Q: What does HSE06 on r²SCAN geometries give for an O atom (bonded to 1 In, 2 Ga and 1 Zn; 3.68 Å from the defect) at interstitial H (charge -1; as a hydroxyl; nearest metals Ga at 2.4 Å, Ga at 2.5 Å, Zn at 2.5 Å, Zn at 2.7 Å and In at 2.9 Å) in InGaZnO4 in a low-density amorphous state at 5.53 g/cm³ (remark: such values missed their lab check; a learned potential made the glass; metals trap two of the electrons, and in HSE06 such forms are almost never as stable as charge +1; includes a lasting rearrangement of the glass)?
A: The ¹⁷O quadrupole coupling C_Q (eQV_zz/h) is 1.93 MHz.

Task: estimate the HSE06 on r²SCAN geometries result for an O atom (bonded to 3 Ga; 3.07 Å from the defect) at interstitial H (charge -1; as H on metal; nearest metals Ga at 1.5 Å, Ga at 2.0 Å, Ga at 3.2 Å, Zn at 3.3 Å and Ga at 3.6 Å) in amorphous gallium zinc oxide with an atomic Ga:Zn ratio of 5:1 (remark: such values missed their lab check; a learned potential made the glass; usually not the lowest form at this charge; includes a lasting rearrangement of the glass).
Answer: ¹⁷O quadrupole coupling C_Q (eQV_zz/h) 4.38 MHz

Q: What does LAK on r²SCAN geometries give for an O atom (bonded to 2 In and 2 Ga; 2.82 Å from the defect) at interstitial H (charge -1; as a hydroxyl; nearest metals Ga at 2.4 Å, In at 2.6 Å, Ga at 2.6 Å, In at 3.0 Å and Zn at 3.1 Å) in amorphous phase of In-Ga-Zn-O with 2:3:1 cation stoichiometry (remark: such values missed their lab check; a learned potential made the glass; metals trap two of the electrons, and in HSE06 such forms are almost never as stable as charge +1)?
A: The ¹⁷O quadrupole coupling C_Q (eQV_zz/h) is 2.88 MHz.

Q: What does r²SCAN give for an O atom (bonded to 3 Ga; 3.53 Å from the defect) at an O vacancy (charge 0; the missing O was bonded to 3 Ga; nearest metals Ga at 1.6 Å, Ga at 1.6 Å, Ga at 3.0 Å, Ga at 3.1 Å and Ga at 3.8 Å) in Ga2O3 (amorphous) (remark: such values missed their lab check; a learned potential made the glass)?
A: The ¹⁷O quadrupole coupling C_Q (eQV_zz/h) is 6.18 MHz and the electric field gradient asymmetry parameter is 0.34.

Q: What does r²SCAN give for an O atom (bonded to 2 In and 2 Ga; 3.28 Å from the defect) at interstitial H (charge +1; as a hydroxyl; nearest metals Ga at 2.3 Å, Ga at 2.5 Å, In at 2.7 Å, In at 3.1 Å and In at 3.3 Å) in amorphous indium gallium oxide with an atomic In:Ga ratio of 2:1 (remark: such values missed their lab check; a learned potential made the glass; includes a lasting rearrangement of the glass)?
A: The ¹⁷O quadrupole coupling C_Q (eQV_zz/h) is 2.75 MHz and the electric field gradient asymmetry parameter is 0.47.

Q: What does r²SCAN with semicore states give for an O atom (bonded to 1 In, 1 Ga and 2 Zn at 1.85 to 2.20 Å) in amorphous phase of In-Ga-Zn-O with 2:1:1 cation stoichiometry (quenched, defect-free, sample ID 3) (remark: such values missed their lab check; a learned potential made the glass)?
A: The ¹⁷O quadrupole coupling C_Q (eQV_zz/h) is 2.91 MHz.

Q: What does LAK on r²SCAN geometries give for an O atom (bonded to 3 Zn; 2.84 Å from the defect) at an O vacancy holding two H (charge +2; as one H on metal and a hydroxyl; the missing O was bonded to 1 Ga and 3 Zn; nearest metals Ga at 1.8 Å, Zn at 2.1 Å, Zn at 2.3 Å, Zn at 2.8 Å and Zn at 3.3 Å) in amorphous phase of In-Ga-Zn-O with 1:3:6 cation stoichiometry (remark: such values missed their lab check; a learned potential made the glass; the structure isn't a minimum in HSE06)?
A: The ¹⁷O quadrupole coupling C_Q (eQV_zz/h) is 3.77 MHz.

Task: estimate the r²SCAN result for an O atom (bonded to 2 In and 2 Zn; 3.38 Å from the defect) at interstitial H (charge -1; as H on metal; nearest metals In at 1.7 Å, In at 2.4 Å, In at 3.1 Å, Zn at 3.3 Å and Zn at 3.6 Å) in amorphous In-Ga-Zn oxide (In:Ga:Zn = 4:2:3) (remark: such values missed their lab check; a learned potential made the glass; usually not the lowest form at this charge).
Answer: ¹⁷O quadrupole coupling C_Q (eQV_zz/h) -2.68 MHz and electric field gradient asymmetry parameter 0.35

Q: What does HSE06 on r²SCAN geometries give for an O atom (bonded to 3 In and 1 Zn; 2.61 Å from the defect) at an O vacancy holding one H (charge +1; as H on metal; the missing O was bonded to 4 In; nearest metals In at 2.1 Å, In at 2.2 Å, In at 2.8 Å, Zn at 3.2 Å and In at 3.2 Å) in amorphous indium zinc oxide with an atomic In:Zn ratio of 1:1 (remark: such values missed their lab check; a learned potential made the glass; includes a lasting rearrangement of the glass)?
A: The ¹⁷O quadrupole coupling C_Q (eQV_zz/h) is 3.46 MHz.

Task: estimate the HSE06 on r²SCAN geometries result for an O atom (bonded to 3 Ga at 1.86 to 1.89 Å) (the higher in coupling of 2 such) in amorphous phase of In-Ga-Zn-O with 1:3:2 cation stoichiometry (quenched, defect-free, sample ID 4) (remark: such values missed their lab check; a learned potential made the glass).
Answer: ¹⁷O quadrupole coupling C_Q (eQV_zz/h) 6.43 MHz

Q: What does LAK on r²SCAN geometries give for an O atom (bonded to 1 In, 1 Ga and 2 Zn at 1.87 to 2.19 Å) in amorphous phase of In-Ga-Zn-O with 1:1:4 cation stoichiometry (quenched, defect-free, sample ID 4) (remark: such values missed their lab check; a learned potential made the glass)?
A: The ¹⁷O quadrupole coupling C_Q (eQV_zz/h) is -1.75 MHz.

Q: What does LAK on r²SCAN geometries give for an O atom (bonded to 3 In and 1 Zn at 1.96 to 2.18 Å) in amorphous In-Ga-Zn oxide (In:Ga:Zn = 3:1:2) (defect-free, quenched sample 1) (remark: such values missed their lab check; a learned potential made the glass)?
A: The ¹⁷O quadrupole coupling C_Q (eQV_zz/h) is 3.00 MHz.

Q: What does LAK on r²SCAN geometries give for an O atom (bonded to 4 In at 2.09 to 2.52 Å) in amorphous phase of In-Ga-Zn-O with 2:1:3 cation stoichiometry (quenched, defect-free, sample ID 1) (remark: such values missed their lab check; a learned potential made the glass)?
A: The ¹⁷O quadrupole coupling C_Q (eQV_zz/h) is 1.57 MHz.

Q: What does LAK on r²SCAN geometries give for an O atom (bonded to 2 Ga and 2 Zn; 3.69 Å from the defect) at interstitial H (charge -1; as a hydroxyl; nearest metals Ga at 2.5 Å, Ga at 2.5 Å, Zn at 2.9 Å, Ga at 3.0 Å and Ga at 3.2 Å) in amorphous gallium zinc oxide with an atomic Ga:Zn ratio of 2:1 (remark: such values missed their lab check; a learned potential made the glass; metals trap two of the electrons, and in HSE06 such forms are almost never as stable as charge +1; includes a lasting rearrangement of the glass)?
A: The ¹⁷O quadrupole coupling C_Q (eQV_zz/h) is -3.05 MHz.

Task: estimate the HSE06 on r²SCAN geometries result for an O atom (bonded to 3 In and 1 Zn; 2.85 Å from the defect) at an O vacancy holding two H (charge 0; as two H on metals; the missing O was bonded to 4 In and 1 Zn; nearest metals Zn at 1.7 Å, In at 2.4 Å, In at 2.6 Å, In at 2.7 Å and In at 2.7 Å) in amorphous In-Zn oxide (In:Zn = 5:1) (remark: such values missed their lab check; a learned potential made the glass; the sign means little, as η is near 1).
Answer: ¹⁷O quadrupole coupling C_Q (eQV_zz/h) 2.29 MHz

Q: What does HSE06 on r²SCAN geometries give for an O atom (bonded to 3 In; 3.89 Å from the defect) at interstitial H (charge +1; as a hydroxyl; nearest metals In at 2.7 Å, In at 2.7 Å, In at 2.8 Å, In at 3.1 Å and In at 3.3 Å) in In2O3 (amorphous) (remark: such values missed their lab check; a learned potential made the glass; includes a lasting rearrangement of the glass)?
A: The ¹⁷O quadrupole coupling C_Q (eQV_zz/h) is -5.32 MHz.

Q: What does LAK on r²SCAN geometries give for an O atom (bonded to 3 In and 1 Ga; 3.79 Å from the defect) at an O vacancy holding one H (charge -1; as H on metal; the missing O was bonded to 4 In; nearest metals In at 1.7 Å, In at 1.9 Å, In at 2.2 Å, In at 3.1 Å and In at 3.7 Å) in amorphous phase of In-Ga-Zn-O with 10:1:1 cation stoichiometry (remark: such values missed their lab check; a learned potential made the glass; it may ionize in a larger cell; metals trap two of the electrons, and in HSE06 such forms are almost never as stable as charge +1)?
A: The ¹⁷O quadrupole coupling C_Q (eQV_zz/h) is -1.95 MHz.

Q: What does r²SCAN give for an O atom (bonded to 2 In and 2 Ga; 3.02 Å from the defect) at an O vacancy holding one H (charge +1; as H on metal; the missing O was bonded to 4 Ga; nearest metals Ga at 1.8 Å, Ga at 2.0 Å, Ga at 2.2 Å, Ga at 2.2 Å and Ga at 3.3 Å) in amorphous indium gallium oxide with an atomic In:Ga ratio of 1:2 (remark: such values missed their lab check; a learned potential made the glass)?
A: The ¹⁷O quadrupole coupling C_Q (eQV_zz/h) is -1.76 MHz and the electric field gradient asymmetry parameter is 0.47.

Q: What does LAK on r²SCAN geometries give for an O atom (bonded to 3 In; 2.71 Å from the defect) at an O vacancy holding two H (charge 0; as two H on metals; the missing O was bonded to 2 In and 1 Ga; nearest metals Ga at 1.9 Å, In at 2.1 Å, In at 2.2 Å, Ga at 3.6 Å and In at 3.7 Å) in amorphous In-Ga oxide (In:Ga = 1:1) (remark: such values missed their lab check; a learned potential made the glass)?
A: The ¹⁷O quadrupole coupling C_Q (eQV_zz/h) is 4.18 MHz.

Q: What does LAK on r²SCAN geometries give for an O atom (bonded to 2 In and 1 Zn; to 2 In and 2 Zn without the defect; 2.41 Å from the defect) at an O vacancy holding two H (charge 0; as two H on metals; the missing O was bonded to 1 In and 3 Zn; nearest metals Zn at 1.8 Å, In at 2.1 Å, Zn at 2.1 Å, Zn at 2.6 Å and Zn at 3.5 Å) in amorphous phase of In-Ga-Zn-O with 1:1:2 cation stoichiometry (remark: such values missed their lab check; a learned potential made the glass)?
A: The ¹⁷O quadrupole coupling C_Q (eQV_zz/h) is 3.69 MHz.

Task: estimate the r²SCAN result for an O atom (bonded to 1 In, 1 Ga and 1 Zn; 3.01 Å from the defect) at an O vacancy holding one H (charge +1; as H on metal; the missing O was bonded to 2 In and 2 Zn; nearest metals Zn at 1.8 Å, Zn at 1.9 Å, In at 2.2 Å, In at 2.6 Å and Ga at 3.4 Å) in amorphous phase of In-Ga-Zn-O with 2:1:2 cation stoichiometry (remark: such values missed their lab check; a learned potential made the glass).
Answer: ¹⁷O quadrupole coupling C_Q (eQV_zz/h) 4.65 MHz and electric field gradient asymmetry parameter 0.70

Task: estimate the LAK on r²SCAN geometries result for an O atom (bonded to 3 Ga; 3.71 Å from the defect) at an O vacancy (charge +2; the missing O was bonded to 4 In; nearest metals In at 2.4 Å, In at 2.6 Å, In at 2.6 Å, In at 2.7 Å and Ga at 3.8 Å) in amorphous phase of In-Ga-Zn-O with 3:2:1 cation stoichiometry (remark: such values missed their lab check; a learned potential made the glass).
Answer: ¹⁷O quadrupole coupling C_Q (eQV_zz/h) 5.32 MHz

Task: estimate the LAK on r²SCAN geometries result for an O atom (bonded to 2 In and 2 Zn at 1.92 to 2.29 Å) in amorphous In-Ga-Zn oxide (In:Ga:Zn = 5:1:6) (defect-free, quenched sample 3) (remark: such values missed their lab check; a learned potential made the glass).
Answer: ¹⁷O quadrupole coupling C_Q (eQV_zz/h) -1.49 MHz

Q: What does HSE06 on r²SCAN geometries give for an O atom (bonded to 2 In and 2 Ga; 3.82 Å from the defect) at interstitial H (charge -1; as H on metal; nearest metals In at 1.9 Å, In at 2.2 Å, In at 2.5 Å, In at 2.6 Å and Zn at 3.2 Å) in amorphous In-Ga-Zn oxide (In:Ga:Zn = 4:1:1) (remark: such values missed their lab check; a learned potential made the glass; usually not the lowest form at this charge; includes a lasting rearrangement of the glass)?
A: The ¹⁷O quadrupole coupling C_Q (eQV_zz/h) is -2.39 MHz.